First-principles data

Within r²SCAN, YSiGeNbS8 (I-4m2, No. 119) is found to have a hole mass (harmonic mean over directions) of 1.101 m_e.
In2GaAl3As6 (Cm) (+1% biaxial strain in the (010) plane) was studied in GGA-PBE (remark: doubtful), where its hole mass (harmonic mean over directions) equals 0.083 m_e.
Within LDA (VWN), monoclinic InSe is found to have a hole mass (harmonic mean over directions) of 0.213 m_e. When InSe (γ, R3m) is measured, the hole mass is 0.17 m_e (along c, photoluminescence).
Within GGA-PBE, CaBi2SnO6 (R-3, No. 148) (-0.75% biaxial strain parallel to (0001)) (remark: doubtful) is found to have a hole mass (harmonic mean over directions) of 4.826 m_e.
Sb2Ti2O7 (Fd-3m, No. 227) was studied in RPBE, where its hole mass (harmonic mean over directions) equals 1.526 m_e.
Hf3SnO8 (Amm2, No. 38) was studied in GGA-PBEsol, where its hole mass (harmonic mean over directions) equals 1.448 m_e.
SnC2O6 (C222) was studied in LDA (remark: doubtful), where its hole mass (harmonic mean over directions) equals 1.816 m_e.
Within PBEsol+D3(BJ), Al3B5N8 (Amm2, No. 38) (under 6 GPa pressure) (remark: doubtful) is found to have a hole mass (harmonic mean over directions) of 0.975 m_e.
SnTi3N4Cl4 (Cmm2) was studied in LDA (remark: doubtful), where its hole mass (harmonic mean over directions) equals 0.495 m_e.
Within PBE+D3(BJ), In4AlGaSe3S3 (Cm) is found to have a hole mass (harmonic mean over directions) of 0.428 m_e.
Within AM05, Ba2ZrTiO6 (Fm-3m, No. 225) is found to have a hole mass (harmonic mean over directions) of 1.147 m_e.
Within revPBE+D3(BJ), MgSnO2 (P2_1/m, No. 11) (+1% strain along [010], no Poisson relaxation) is found to have a hole mass (harmonic mean over directions) of 1.122 m_e, an energy relative to the unstrained cell of 0.278 meV/atom and a uniaxial stress, positive in tension of 0.811 GPa.